MgAs2 (space group I4122), neutral As vacancy, As-rich by DFT (r2SCAN) → formation energy 2.2 eV
Sr3PdGa10O20 (space group C2/m), neutral Sr vacancy, site 2a at 0 0 0, Sr-rich by DFT (r2SCAN) → formation energy 9.5 eV
Ti3Ge (space group I-4), neutral Ti vacancy, site 8g at 0.18 0.72 0.49, Ti-rich by DFT (r2SCAN) → formation energy 2.6 eV
Dy3Ni6Al2 (space group Im-3m, No. 229), neutral missing Ni atom, Ni-rich chemical potentials by DFT (r2SCAN) → formation energy 1.8 eV
Mg3ZnGa (space group C2/m, No. 12), neutral missing Ga atom, Ga-rich chemical potentials by DFT (r2SCAN) → formation energy 0.6 eV
Sr3(BO3)2 (space group R-3c), neutral Sr vacancy, Sr-rich by DFT (r2SCAN) → formation energy 9.6 eV
VSiO(PO4)2 (space group P4/ncc, No. 130), neutral missing vanadium atom, V-rich chemical potentials by r²SCAN+U → formation energy 11.6 eV
Mg3MoO6 (space group R3, No. 146), neutral missing Mg atom, Wyckoff position 3a at (0, 0, 0), Mg-rich limit by DFT (r2SCAN) → formation energy 8.2 eV
FeTaTe3 (space group P21/m, No. 11), neutral missing Te atom, 2e site (0.79, 0.25, 0.0), under Te-rich conditions by r²SCAN+rVV10 → formation energy 2.4 eV
ordered Hf0.5Ti0.5O2 (space group I41/a, No. 88), neutral missing O atom, O-rich chemical potentials by DFT (r2SCAN) → formation energy 5.9 eV
RbSbS2 (space group P-1), neutral Rb vacancy, site 2i at 0.21 0.89 0.08, Rb-rich by r²SCAN+rVV10 → formation energy 3.9 eV
half-Heusler ScPdBi (space group F-43m), neutral Pd vacancy, Pd-rich by DFT (r2SCAN) → formation energy 1.6 eV